Simulation summary

Compound  Symmetry  System  Functional  Remark  Result
SnTi3  Pm-3m  -  HSE  -  density of states N(E) averaged over approximately E_F ± 0.4 eV 0.897 states/eV per atom
O3-sodium cobalt oxide (11-20) surface  -  4.3 Å thick film  GGA-PBEsol  doubtful  WF 3.43 eV
Ir2Pt  I4/mmm  (100) surface, 9.6 Å film  GGA-PBEsol  -  density of states N(E) averaged over approximately E_F ± 0.2 eV 1.404 states/eV per atom
Al8CuPtRh2  C222  Pd replacing Cu, on 1 of 4 sublattice sites  HSE  doubtful: it includes the strain energy of another functional's geometry  substitution energy E_sub -1.48 eV
Ba4I4Po (110) surface  C2/m  9.2 Å thick film  HSE  -  theoretical VBM–CBM gap 0.28 eV
Ba2NaO9Ta3  P-3m1  neutral Ta self-interstitial, 30 atoms per supercell  r²SCAN  -  greatest distance moved by any host atom 1.029 angstrom
Ba2AuCuAs2  P-6m2  Cd substituting for Cu, 1 in 4  TM  -  density of states N(E) averaged over approximately E_F ± 0.4 eV 0.355 states/eV per atom
Cu3Sn  P63/mmc  Ru substituting for Cu, 1 in 18  r²SCAN  -  density of states N(E) averaged over approximately E_F ± 0.4 eV 0.323 states/eV per atom
AgIn3La2 (11-20) surface  P3m1  9.8 Å thick film  DFT-LDA  doubtful: it includes the strain energy of another functional's geometry  surface energy per unit area 1.19 J/m²
IrPt2Al3  I4/mmm  neutral Al vacancy (next to 4 Al, 2 Ir and 6 Pt), 24-atom cell  optB88-vdW  -  density of states N(E) averaged over approximately E_F ± 0.4 eV 0.229 states/eV per atom
face-centered cubic platinum (110) surface  -  9.7 Å thick film  r2SCAN+SOC  -  density of states N(E) averaged over approximately E_F ± 0.2 eV 1.626 states/eV per atom
Ta6TiW5  Immm  -  GGA-PBEsol  -  wavenumber of the lowest-lying optical phonon at the Brillouin zone centre (negative if imaginary) 110.5 cm-1
S3TeW2  C2/m  ultrathin sheet, 2 layers thick  HSE12s  -  theoretical VBM–CBM gap 1.36 eV
Nb4O5  P42/nmc  Hf substituting for Nb, 1 in 16  r²SCAN  -  density of states N(E) averaged over approximately E_F ± 0.4 eV 0.283 states/eV per atom
lithium niobite (LiNbO2)  -  Sb replacing Li, on 1 of 8 sublattice sites  PBEsol+SOC  -  total magnetic moment per cell 1.989 Bohr magnetons; maximum local spin moment 0.495 Bohr magnetons; maximum absolute site-resolved orbital moment m_orb 0.008 Bohr magnetons
Ca5GaGe2  I4/mcm  Sb replacing Ge, on 1 of 8 sublattice sites  optPBE-vdW  doubtful: it includes the strain energy of another functional's geometry  substitution energy E_sub -0.53 eV
MnAl (manganese aluminum)  Pm-3m  Ta replacing Al, on 1 of 16 sublattice sites  optB88-vdW  -  density of states N(E) averaged over approximately E_F ± 0.4 eV 1.102 states/eV per atom; degree of spin polarisation around E_F -60.77 %; maximum local spin moment 2.081 Bohr magnetons
GaGeNaO4  I-4  Cd replacing Ga, on 1 of 5 sublattice sites  WC  -  total magnetic moment per cell 1 Bohr magnetons; maximum local spin moment 0.123 Bohr magnetons
Ag4Au4Pd (001) surface  I4/mmm  6.0 Å thick film  HSE  doubtful  WF 4.54 eV
monoclinic nickel tungstate (110) surface  -  7.1 Å thick film  PBEsol+DMFT  not the ground state  largest lasting magnetic moment of any d shell in the paramagnetic regime 1.863 Bohr magnetons; maximum equal-time d-shell moment 1.906 Bohr magnetons
Al3V4  I4/mmm  -  SevenNet-l3i5 (machine-learned potential)  -  volume 14.3 Å3/atom
Mg2PtSn (110) surface  P4/mmm  6.6 Å thick film  GGA-PBEsol  doubtful  density of states N(E) averaged over approximately E_F ± 0.2 eV 0.478 states/eV per atom
AgBaBiTe3  P2_1/m  -  r2SCAN+SOC  -  theoretical largest spacing between adjacent energy levels near the Fermi level 0.244 eV; theoretical electronic gap between occupied and empty levels 0.244 eV
Nb2MoVS8  Imm2  P substituting for S (site 1 of 4), 1 in 16  r2SCAN+D3(BJ)-ATM  -  density of states N(E) averaged over approximately E_F ± 0.4 eV 0.585 states/eV per atom